Simulation summary

PBEsol ΔSCF on r2SCAN+rVV10 geometries gives a Hf atom (in C9H24HfN3; bonded to 3 N, and to 2 N of the surface) of the adsorbed product of the step N-H* + Hf(NEtMe)4 → N-Hf(NEtMe)3* + HNEtMe on SiO2(101) (α-cristobalite, 4.9 NH2 nm⁻²) (surface concentration Γ = 0.61 nm⁻²) (remark: its lab check passed, but had no case like this; one of several forms of this termination; the surface is metastable, as it has a lower form; its calibration, in a metal, may not carry over; the product may have lower forms; less sure for a transition metal in a compound) a core-level Hf 4f7/2 binding energy (from the vacuum level of the adsorbate-free surface, calibrated to one measured line) of 19.32 eV.
rev-vdW-DF2//r2SCAN+rVV10 gives the reaction Al* + 3 F* + 2 SiBr4(g) → AlFBr2(g) + 2 SiFBr3(g) at the added Al atom (originally bonded to 5 F) on α-AlF3(01-12) with one added AlF3 unit (1.92 nm² cell) (remark: r2SCAN+rVV10 missed its lab check on which materials etch) an overall reaction energy per atom removed of 2.38 eV.
r2SCAN+rVV10//rev-vdW-DF2 predicts that Ni(PF3)4(a) → Ni(PF3)3(a) + PF3(a), NiAl(110), Al/Ni termination (remark: the same calculation in rev-vdW-DF2 missed its lab check) has an activation barrier from the adsorbed reactant of 1.52 eV and an energy of the transition state relative to the gas-phase reactant of 1.01 eV.
r2SCAN with HSE06 band edges predicts that interstitial B in HfZrO4 (space group Cmmm) (remark: a lower state may be missing; an unsure finite-size correction; the carriers may be the host's own; a charge may not be stable; the host's gap may be too narrow; the carriers probably lie mostly on the host's atoms) has a transition level above valence band (-4/-5) of 4.89 eV and a transition level below conduction band (-4/-5) of 0.41 eV.
r2SCAN-D4//ωB97X-D3(BJ) predicts that the CHF2CH + H⁻ channel of DEA to gaseous CHF2CH2 (parent molecule: 2,2-difluoroethyl radical) (remark: not checked against measurements) has a thermochemical threshold energy at 0 K of 3.93 eV.
r2SCAN+rVV10 gives the reaction Zn(TMEDA)* + 2 F* → Zn vacancy + ZnF2(TMEDA)(g) (TMEDA = tetramethylethylenediamine) at a top Zn atom (originally bonded to 5 F) on ZnF2(110) slab (simulation cell with a 1.65 nm² cross-section parallel to the surface) (remark: not checked against measurements) a desorption energy of the etch product of 4.82 eV.
optB88-vdW//rev-vdW-DF2 predicts that the reaction Al(C2H5)* → Al* + C2H5* on Al-terminated Al3Ti(110) (remark: this method puts whole depositions too far uphill) has a reaction energy (each species adsorbed separately) of 0.45 eV.
a mean-field microkinetic model on rev-vdW-DF2 (worse than guessing on published processes) gives thermal ALD of TiAl on Al-terminated γ-TiAl(110) from TiBr4, then Al(N(CH3)2)3, then H2 (doses: 10 Pa for 2 s then 100 Pa for 10 s then 100 Pa for 10 s, with 5 s purges) (remark: this model missed its lab check; saturation is unsure, as dense layers rebuild the surface; etching, with solid TiC favoured; that may be false, as this functional puts deposition too far uphill; the cycles swing, perhaps falsely, and their mean is taken) a net Al growth per cycle (300 °C) of -0.17 atoms/nm² and a net Ti growth per cycle (300 °C) of -0.17 atoms/nm².
RPA@PBEsol//r2SCAN+rVV10 gives SiH4 adsorbed on fluorinated monoclinic HfO2(001) with 7.6 bridging F per nm² (molecular adsorbate, areal density 0.95 nm⁻²) (remark: not checked against measurements; one of several forms of this termination; the surface is metastable, as it has a lower form) an adsorption energy (negative if bound) of -0.33 eV.
PBEsol ΔSCF on HSE06 geometries gives a Hf atom (bonded to 6 O at 2.04 to 2.24 Å; 2.3 Å from the defect's centre; 3.7 Å into the amorphous HfO2 from the interface) at an O vacancy (charge +1; spin moment 1 μB; 4.1 Å into the amorphous HfO2 from the interface) in a stack of a-HfO2/a-Al2O3 stack (remark: atoms' shifts narrowly missed their lab check; one small model of the interface; includes a wider rearrangement of the stack; includes a move of the unpaired electrons, which photoemission may not show; the frozen core made Hf's shifts 21% too large in test molecules) a final-state (screening) part of the Hf 4f shift (relative to the same atom without the defect) of -0.56 eV.
r2SCAN+rVV10 gives the reaction B-N + HF → B-F + H-N of one molecule with one B-N bond in amorphous sp²-bonded BN (at one 1.46 Å bond picked as typical, with the attacked B bonded to 3 N, and the leaving N to 3 B at angles of 121° and 129° to the bond) (remark: the glass is a bond-switching model) a zero-point correction to the energy of the molecule beside the bond before it reacts (relative to the free gas and the empty glass) of 0.06 eV, a zero-point correction to the transition-state energy (relative to the free gas and the empty glass) of -0.02 eV and a zero-point correction to the reaction energy (from the free gas and the empty glass) of 0.16 eV.
a collision-limit estimate on CCSD(T)//PBE0-D3(BJ) with Lindemann falloff predicts that the gas-phase reaction CH3CH2CH2CH3 → CH3CH2CH2 + CH3 (remark: not checked against measurements) has a log10 of an upper bound on the rate constant in s⁻¹ (300 °C, in 100 Pa of N2) of -14.1.